Calculated properties

1. Ti2SiC [P-6m2, No. 187]: rev-vdW-DF2 density of states within about 0.2 eV of the Fermi level 0.367 states/eV per atom, mean Fermi velocity 4.133 10⁵ m/s